DFT results

| Compound | System | Theory | Remark | log10(net TOF / s⁻¹) at 150 °C, without competing reactions | log10(net TOF / s⁻¹) at 250 °C, without competing reactions | log10(net TOF / s⁻¹) at 350 °C, without competing reactions |
|---|---|---|---|---|---|---|
| amorphous Si₃N₄, surface groups: 4.3 NH₂/nm² + 4.3 NH/nm² | reaction Mo(CO)6 → Mo(CO)5* + CO at a full inhibitor layer of 2,2,6,6-tetramethyl-3,5-heptanedione (enol) (bound by Hthd + NH2* → C11H19O2* + NH3; 1.7 per nm²), less one molecule per cell,, 1.16 nm² supercell, gas pressure 10 Pa | transition-state theory on HSE06-D3(BJ)//r2SCAN+rVV10 | not checked against measurements; its edge-sharing tetrahedra may be unusually reactive; one patch of a glass that a learned potential made; the reference layer relaxed to a lower form; the slab has a lower form; with estimated vibrations | -7.0 | -5.7 | -4.8 |
| amorphous SiO2 with 4.1 OH per nm² | reaction O-H* + TiCl4 → O-TiCl3* + HCl at a full inhibitor layer of bis(dimethylamino)dimethylsilane (bound by SiMe2(NMe2)2 + H* → SiC4H12N* + C2H7N; 2.1 per nm²), less one molecule per cell,, 1.45 nm² cell, gas at 10 Pa | transition-state theory on HSE06-D3(BJ)//r2SCAN+rVV10 | not checked against measurements; a higher saddle may lie on the way; an unconfirmed saddle; one patch of a glass that a learned potential made; the reference layer relaxed to a lower form; the slab has a lower form; with estimated vibrations | 0.8 | 0.6 | 0.6 |